Computed values

1. LaSbSe [#129], neutral selenium vacancy defect (Vac<sub>Se</sub>): r2SCAN+rVV10 change of the net moment by a vacancy 0.00 μB
2. Ca<sub>3</sub>(BO<sub>3</sub>)<sub>2</sub> (tricalcium borate) [#167], neutral calcium vacancy defect (Vac<sub>Ca</sub>): r2SCAN change of the net moment by a vacancy 1.9 μB
3. liberite (lithium beryllium silicate), neutral silicon vacancy defect (Vac<sub>Si</sub>): r2SCAN change of the net moment by a vacancy 0.00 μB
4. RbCuSe [P63/mmc], neutral Se vacancy: r2SCAN change of the net moment by a vacancy 0.00 μB
5. CrO<sub>3</sub> (chromic anhydride) [#40], neutral oxygen vacancy defect (Vac<sub>O</sub>): r2SCAN+U change of the net moment by a vacancy 2 μB
6. TlMnSbO<sub>6</sub> [#149], neutral oxygen vacancy defect (Vac<sub>O</sub>): r2SCAN+U change of the net moment by a vacancy 0.00 μB
7. LaNi<sub>2</sub>Th<sub>2</sub>N<sub>5</sub> [#71], neutral nitrogen vacancy defect (Vac<sub>N</sub>): PBEsol change of the net moment by a vacancy 0.00 μB
8. Ti2CuAl5 [P4/mmm], neutral Cu vacancy: r2SCAN change of the net moment by a vacancy 0.00 μB
9. AcNi<sub>2</sub>Th<sub>2</sub>N<sub>5</sub> [#71], neutral nitrogen vacancy defect (Vac<sub>N</sub>): PBEsol change of the net moment by a vacancy 0.00 μB
10. ZnMnO<sub>3</sub> [#148], neutral oxygen vacancy defect (Vac<sub>O</sub>): r2SCAN+U change of the net moment by a vacancy 2 μB
11. Ba<sub>2</sub>LuTaO<sub>6</sub> (barium lutetium tantalate) [#225], neutral oxygen vacancy defect (Vac<sub>O</sub>): r2SCAN change of the net moment by a vacancy 0.00 μB
12. RbKBi<sub>2</sub>O<sub>6</sub> [#146], neutral oxygen vacancy defect (Vac<sub>O</sub>): r2SCAN change of the net moment by a vacancy 0.00 μB